First-principles data

Ti2HfC2N (P-3m1, #164) | PET-OMAD-S (machine-learned potential) | E_f -1.29 eV/atom
TaW2HfS8 (P-6m2) | GGA-PBE (remark: doubtful: it includes the strain energy of another functional's geometry) | E_f -1.03 eV/atom